(010) TaMoN surface (space group Cm, No. 8), 5.9-Å-thick slab by optB88-vdW -> computed band gap 0.0 eV
Sr3Ca3HfO8 (space group C2/m) by r2SCAN -> density 4.770 g/cm³, mean distance to the nearest neighbour 2.291 Å, lattice constant a 9.855 Å, lattice constant b 9.862 Å, lattice constant c 6.905 Å, β of the conventional cell 134.3 °
TaPd₂Cu (space group P4/mmm, No. 123) by r²SCAN+SOC -> density of states within about 0.2 eV of the Fermi level 0.545 states/eV per atom, mean Fermi velocity 4.792 10⁵ m/s
Rh₃Cu (space group P6̄m2, No. 187) by r2SCAN -> density of states within about 0.4 eV of the Fermi level 1.424 states/eV per atom
W₂V₂S₅Se₃ (space group P3m1, No. 156), neutral fluorine interstitial defect, supercell size: 36 atoms, reference: pure elements by optB88-vdW (remark: doubtful: it includes the strain energy of another functional's geometry) -> defect formation energy -1.6 eV
stannite-type Cu₂CdSnSe₄, rhodium on the tin site, site fraction 1/4 by r2SCAN -> lattice constant a 5.829 Å, lattice constant c 11.31 Å, mean distance from the doped site to its 4 nearest neighbours 2.391 Å, change in volume per atom -2.157 %
chalcopyrite AgInS2 (space group I-42d), Rh substituting for Ag, 1 in 8 by HSE06 (remark: doubtful: it includes the strain energy of another functional's geometry) -> substitution energy 1.3 eV
B3 ZnO by HSE06 -> lattice constant a 4.570 Å; vs measured: a = 4.463 Å (zinc blende)
(100) YFeCrSi₂ surface (space group I4̄m2, No. 119), 7.7-Å-thick slab by r2SCAN -> net moment 0.9 μB/atom
(0001) Co₂GaGe₂ surface (space group P3̄m1, No. 164), 4.7-Å-thick slab by r2SCAN -> surface energy 1.0 J/m2
BaSr₂Zn (space group P4mm, No. 99) by r2SCAN -> energy of formation -0.1 eV/atom
Mo4GaS8 (space group F-43m), W substituting for Mo, 25% W by HSE06 (remark: doubtful: the cells may differ in a second way, such as a distortion that only some of them made, so their differences needn't come from the stated change) -> density of states within about 0.4 eV of the Fermi level 0.043 states/eV per atom, spin polarisation near the Fermi level -26.80 %
WPt14Pd (space group P4/mmm), neutral Pt vacancy (site 5 of 5), 32-atom cell by BEEF-vdW -> density of states within about 0.4 eV of the Fermi level 1.182 states/eV per atom
Sc₆AgTe₂ (space group P6̄2m, No. 189) by HSE06 (remark: doubtful: it includes the strain energy of another functional's geometry) -> energy of formation -0.7 eV/atom
CaAu2AgAl2 (space group P-3m1), (11-20) surface, 4.4 Å film by r2SCAN -> surface energy 1.1 J/m2
YPt2GaGe (space group P4/nmm), (100) surface, 8.3 Å film by HSE06 (remark: doubtful: it includes the strain energy of another functional's geometry) -> surface energy 1.3 J/m2